When WCoP [Pnma, no. 62] is calculated with r²SCAN+rVV10, the near-Fermi-level density of states (DOS, window half-width ≈ 0.4 eV) is 0.553 states/eV per atom. When Nb substituting for W (next to 4 Mo and 4 W) in Ta2W3Mo2 [Fmm2] (16.7% Nb) is calculated with r²SCAN, the near-Fermi-level density of states (DOS, window half-width ≈ 0.4 eV) is 0.533 states/eV per atom. We ran PBEsol on neutral V_Ag in Ag3Li [P6_3/mmc, no. 194] (24-atom supercell) and found that its near-Fermi-level density of states (DOS, window half-width ≈ 0.4 eV) is 0.285 states/eV per atom. We ran r²SCAN on B1 TaC and found that its near-Fermi-level density of states (DOS, window half-width ≈ 0.4 eV) is 0.300 states/eV per atom. When Au_Pd in Ga2PdLi [Fm-3m, no. 225] (site fraction 1/8) is calculated with PBEsol (remark: doubtful: the k-mesh, or the interpolation on it, may be too coarse), the near-Fermi-level density of states (DOS, window half-width ≈ 0.4 eV) is 0.234 states/eV per atom. We ran PBEsol on Hf_Fe in ordered Fe3Al0.5In0.5C [Fm-3m, no. 225] (8.33% Hf substitution) and found that its near-Fermi-level density of states (DOS, window half-width ≈ 0.4 eV) is 0.981 states/eV per atom, its spin polarization ratio near the Fermi energy is -29.11 %, its net spin magnetization integrated over the cell is 13.1 μ_B and its largest on-site spin moment is 1.639 μ_B. When LiC6 [Cmmm, no. 65] is calculated with PBE+D3, the near-Fermi-level density of states (DOS, window half-width ≈ 0.4 eV) is 0.163 states/eV per atom. When Nb_Zr (site 4 of 4) in ordered Hf0.25Zr0.5Ti0.25Si [Pm, no. 6] (12.5% Nb substitution) is calculated with r²SCAN, the near-Fermi-level density of states (DOS, window half-width ≈ 0.4 eV) is 0.319 states/eV per atom. When 3C-Ag is calculated with PBE (remark: doubtful), the near-Fermi-level density of states (DOS, window half-width ≈ 0.4 eV) is 0.274 states/eV per atom. When B substituting for C (site 1 of 3) in SnC [P3m1] (1 in 12) is calculated with r²SCAN, the near-Fermi-level density of states (DOS, window half-width ≈ 0.4 eV) is 0.083 states/eV per atom. When Bi_Si (site 2 of 5) in Si5CGe4 [R3m, no. 160] (site fraction 1/15) is calculated with r²SCAN, the near-Fermi-level density of states (DOS, window half-width ≈ 0.4 eV) is 0.115 states/eV per atom. We ran PBEsol on B2 CoAl [Pm-3m] and found that its near-Fermi-level density of states (DOS, window half-width ≈ 0.4 eV) is 0.482 states/eV per atom. When PtPdGe [Pm, no. 6] is calculated with vdW-DF-C09, the near-Fermi-level density of states (DOS, window half-width ≈ 0.4 eV) is 0.237 states/eV per atom. When AgO [P4_2/mmc, no. 131] is calculated with PBEsol, the near-Fermi-level density of states (DOS, window half-width ≈ 0.4 eV) is 0.480 states/eV per atom. When Au substituting for Ir in Cr3Ir [Pm-3n] (12.5% Au) is calculated with PBEsol (remark: doubtful), the near-Fermi-level density of states (DOS, window half-width ≈ 0.4 eV) is 1.425 states/eV per atom. When WS2O [P4/mmm] is calculated with PBEsol, the near-Fermi-level density of states (DOS, window half-width ≈ 0.4 eV) is 0.306 states/eV per atom. When Cl_S in shandite-type Tl2Ni3S2 (25% Cl substitution) is calculated with r²SCAN (remark: doubtful: the average over energy may be far from the value at the Fermi level itself, and can even change the other way), the near-Fermi-level density of states (DOS, window half-width ≈ 0.4 eV) is 0.546 states/eV per atom. We ran r²SCAN on P substituting for Ge in Si2CGe [P3m1] (1 in 9) and found that its near-Fermi-level density of states (DOS, window half-width ≈ 0.4 eV) is 0.176 states/eV per atom. When neutral V_Si (next to 2 Mo, 4 Si and 2 Ti) in MoTi3Si8 [Imm2, no. 44] (36-atom supercell) is calculated with PBE, the near-Fermi-level density of states (DOS, window half-width ≈ 0.4 eV) is 0.359 states/eV per atom. We ran PBE on P_S (next to 3 Cu and 1 Ga) in GaCuS2 [Cm, no. 8] (-1% biaxial strain in the (10-10) plane, 1/16 doping) and found that its near-Fermi-level density of states (DOS, window half-width ≈ 0.4 eV) is 0.191 states/eV per atom. When B_C in NbC [I4/mmm, no. 139] (+1.6% biaxial strain in the (001) plane, 1/16 doping) is calculated with LAK, the near-Fermi-level density of states (DOS, window half-width ≈ 0.4 eV) is 0.355 states/eV per atom. We ran PBE on ordered Sn0.25Si0.5Ge0.25 [P3m1, no. 156] and found that its near-Fermi-level density of states (DOS, window half-width ≈ 0.4 eV) is 0.074 states/eV per atom. When Ag_Pt in Ni2Pt2Co3 [I4/mmm, no. 139] (10% Ag substitution) is calculated with PBE, the near-Fermi-level density of states (DOS, window half-width ≈ 0.4 eV) is 1.289 states/eV per atom, the spin polarization ratio near the Fermi energy is -60.32 %, the net spin magnetization integrated over the cell is 35.26 μ_B and the largest on-site spin moment is 1.801 μ_B. We ran r²SCAN+rVV10 on RuIr [P4/mmm] (remark: doubtful) and found that its near-Fermi-level density of states (DOS, window half-width ≈ 0.4 eV) is 0.883 states/eV per atom and its ΔE_mix vs. Fm-3m Ir and Fm-3m Ru is -81.62 meV atom⁻¹.